Formula; Space group; System; Method; Result
Cu4O2SeS; P2; (001) biaxial strain, ε = -2.25%; PBE+D3(BJ)+U; N(E) within ~0.2 eV of EF 0.394 states/eV per atom
Sr2TaSnO6; P4/mmm; -; PW91; N(E) within ~0.2 eV of EF 0.379 states/eV per atom
Fe3NiB2; Fmm2; -; PBEsol; "N(E) within ~0.2 eV of EF 0.732 states/eV per atom; spin polarization near the Fermi level -17.49 %; maximum site-projected spin moment 2.009 Bohr magnetons"
WTaSeTe3; P3m1; -; LDA; N(E) within ~0.2 eV of EF 0.531 states/eV per atom